Ti-Ru-Ni-Al compound TiRuNiAl (F-43m) / r²SCAN / density of states within about 0.2 eV of the Fermi level 0.718 states/eV per atom / mean Fermi velocity 3.359 10⁵ m/s
TiIrGe (P-6m2), +1.5% uniaxial strain along [0001], other dimensions held / r²SCAN / density of states within about 0.2 eV of the Fermi level 0.707 states/eV per atom / mean Fermi velocity 3.969 10⁵ m/s / energy relative to the unstrained cell 3.676 meV/atom / uniaxial stress, positive in tension 4.896 GPa
HfZrNbTe6 (hafnium zirconium niobium telluride) (P3m1), +0.8% biaxial strain in the (0001) plane / vdW-DF3-opt2 / density of states within about 0.2 eV of the Fermi level 0.490 states/eV per atom
BaRuAs (P4/nmm), +2% biaxial strain in the (001) plane, other dimensions held / r²SCAN / density of states within about 0.2 eV of the Fermi level 0.593 states/eV per atom / energy relative to the unstrained cell 9.503 meV/atom / mean in-plane stress, positive in tension 2.541 GPa